Computed values

* Na5CeO5 [C2/m, No. 12]: DFT-r2SCAN energy of formation -2.01 eV per atom
* Ba4Ge5Si2 [P2/m]: DFT-r2SCAN states at the Fermi level 0.39 per eV per atom
* BaSr2Mg2 [Cmcm, No. 63]: DFT-r2SCAN volume 42.9 Å³ per atom
* Eu4Bi2O [I4/mmm, No. 139]: r2SCAN+rVV10 (remark: metallic, and in good metals electrons carry most of the heat) bulk over shear modulus 1.62, longitudinal sound speed 3.20 km/s, transverse sound speed 1.86 km/s, mean sound speed 2.06 km/s, Debye temperature 200 K, minimum lattice thermal conductivity 0.41 W/(m K)
* Ba3Mn2HfO9 [P6_3/mmc, No. 194]: r2SCAN+U hole mass (in the ab plane) 2.0 m_e, hole mass (along c) 2.9 m_e
* CdIn2F4 [I4/mmm]: r2SCAN + spin-orbit coupling valence spin splitting 0.00 meV, valence spin splitting coefficient α 0.00 eV Å, conduction spin splitting 0.00 meV, conduction spin splitting coefficient α 0.00 eV Å
* CaLa5Pt6 [Immm]: DFT-r2SCAN mean Bader basin volume (Ca) 13.8 Å³, mean Bader basin volume (La) 20.5 Å³, mean Bader basin volume (Pt) 28.5 Å³
* Ti3Ga4 [I4/mmm]: DFT-r2SCAN permittivity at 633 nm (ε1) 5.6, permittivity at 633 nm (ε2) 18
* MgTi2 [I4/mmm, No. 139]: DFT-r2SCAN mean Bader basin volume (Mg) 9.3 Å³, mean Bader basin volume (Ti) 22.7 Å³
* Sn2SiS4 [P21/c]: r2SCAN+rVV10 mean electron mass 0.52 electron masses
* La2AlSn8 [P4/mmm, No. 123]: DFT-r2SCAN nearest neighbours (Al–Sn) 2.92 Å, nearest neighbours (La–Sn) 3.34 Å
* Ba8P4OF2 [I4/mmm, No. 139]: r2SCAN+rVV10 mean electron mass 0.58 electron masses
* C8H7BF3K [Pca21]: r2SCAN+rVV10 energy above hull 142 meV/atom, cohesive energy 5.13 eV/atom, density 1.54 g/cm³
* BaPdBi2 [Cmcm, No. 63]: r2SCAN+rVV10 states at Fermi level with spin-orbit coupling 0.35 per eV per atom
* Pb2Np3S8 [C2/m, No. 12]: DFT-HSE06 calculated band gap 1.93 eV
* V5Ru2Rh [I4/mmm]: DFT-r2SCAN reflectance (450 nm) 61 %, reflectance (550 nm) 62 %, reflectance (633 nm) 63 %, reflectance (650 nm) 64 %
* Ba6PdAu2 [Pnnm, No. 58]: DFT-r2SCAN mean Bader basin volume (Ba) 46.2 Å³, mean Bader basin volume (Pd) 46.7 Å³, mean Bader basin volume (Au) 54.3 Å³
* Ag2Ti4O9 [C2/m]: r2SCAN + spin-orbit coupling r2SCAN gap with the coupling 1.94 eV
* AgCo2F6 [P-1, No. 2]: r2SCAN+U elastic constant (C44) 29.0 GPa, elastic constant (C55) 32.1 GPa, elastic constant (C66) 19.1 GPa, elastic constant (C14) 1.0 GPa, elastic constant (C15) 4.9 GPa, elastic constant (C16) 3.3 GPa
* Zr6IrZn5 [Cmmm, No. 65]: DFT-r2SCAN mean interband ε2 from 800 to 2500 nm 40
* Ba3Cu2Zn2P4 [P-3m1]: DFT-r2SCAN absorption of a small sphere in water (400 to 700 nm) 9.6 μm²/μm³, absorption of a small sphere in water (700 to 1350 nm) 0.91 μm²/μm³
* Mg6ZnBi [Amm2, No. 38]: DFT-r2SCAN states at the Fermi level per eV per atom of its element (Zn 3d) 0.006, states at the Fermi level per eV per atom of its element (Bi 6s) 0.025, states at the Fermi level per eV per atom of its element (Bi 6p) 0.31
* Ca2CuNiN2 [Pmmm]: DFT-r2SCAN field gradient Vzz (Ca) -2.67 ×10²¹ V/m², field gradient's asymmetry (Ca) 0.84, quadrupole coupling size (Ca) 2.63 MHz, highest NQR line (Ca) 0.521 MHz, field gradient Vzz (Cu) -10.2 ×10²¹ V/m², field gradient's asymmetry (Cu) 0.21
* C12H9Cl3INO [P-1]: r2SCAN+rVV10 electron density of states mass 6.2 m_e, effective density of conduction states at 300 K 3.8e+20 per cm³, distance to the next conduction band 0.07 eV, hole mass 15 m_e, hole density of states mass 8.9 m_e, effective density of valence states at 300 K 6.6e+20 per cm³
* CsTl2BS3 [P2_1/m, No. 11]: r2SCAN+rVV10 field gradient Vzz (Cs) 4.54 ×10²¹ V/m², field gradient's asymmetry (Cs) 0.77, quadrupole coupling size (Cs) 0.376 MHz, highest NQR line (Cs) 0.076 MHz, field gradient Vzz (Tl) -13.8 ×10²¹ V/m², field gradient's asymmetry (Tl) 0.82
* Ba2RuN3 [Cmce, No. 64]: DFT-r2SCAN resistivity times mean free path along worst axis 91.7 ×10⁻¹⁶ Ω m², spin polarisation of current 1 %
* RhPt5In2 [Pbam, No. 55]: DFT-r2SCAN permittivity at 633 nm (ε1) -0.36, permittivity at 633 nm (ε2) 39
* Ca2PtAg [P2_1/m, No. 11]: DFT-r2SCAN mean Bader charge (Ca) 1.37 e, mean Bader charge (Pt) -1.79 e, mean Bader charge (Ag) -0.95 e
* Pd8Ga2P [P4/mmm, No. 123]: DFT-r2SCAN volume 14.7 Å³ per atom
* Cs2Cr(NO3)5 [P3_221, No. 154]: r2SCAN+U energy above hull 0.0 meV/atom, density 2.90 g/cm³
* SrHfRh2 [P4/mmm, No. 123]: DFT-r2SCAN quadrupole coupling size (Hf) 246 MHz, highest NQR line (Hf) 52.7 MHz, field gradient Vzz (Rh) 0.52 ×10²¹ V/m², field gradient's asymmetry (Rh) 0.00
* KBi2CuS4 [Cmc21]: DFT-r2SCAN energy of formation -0.65 eV per atom